DFT results

Formula; System; Theory; Remark; Site-projected s spin magnetisation (PAW sphere) [electrons]; p-orbital spin population in the atom's PAW sphere [electrons]
amorphous InGaZnO4 of low density (5.24 g/cm³); "O atom (neighbours Zn at 1.90 Å (which has 4 O), In at 2.04 Å (4 O), In at 2.15 Å (5 O); 2.36 Å from the defect) at an O vacancy holding one H (charge 0; as H on metal; the missing O was bonded to 2 In and 1 Zn; nearest metals In at 1.8 Å, In at 1.9 Å, Zn at 2.2 Å, Zn at 2.5 Å and In at 3.5 Å)"; r2SCAN; "a learned potential made the glass; this form is never the stable one in HSE06"; 0.005; 0.081